formula  symmetry  case  theory  result
delafossite cuprous aluminate  R-3m, rhombohedral  tungsten on the copper site (W_Cu), on 1 of 16 sublattice sites  r²SCAN  net spin magnetization integrated over the cell 5 μ_B
zirconium diiodide  -  neutral iodine vacancy defect (Vac_I) (site 2 of 2) in a sheet, calculated in a cell of 36 atoms  sX-LDA  net spin magnetization integrated over the cell 1 μ_B; maximum atom-resolved spin moment 0.151 μ_B
Bi2Si3O9  P63/m  Ti substituting for Bi, 1 in 4  PBEsol  net spin magnetization integrated over the cell 1 μ_B; maximum atom-resolved spin moment 0.581 μ_B
CsH2I  Pmmn, orthorhombic  tellurium on the iodine site (Te_I), on 1 of 8 sublattice sites  PBEsol  net spin magnetization integrated over the cell 1 μ_B; maximum atom-resolved spin moment 0.341 μ_B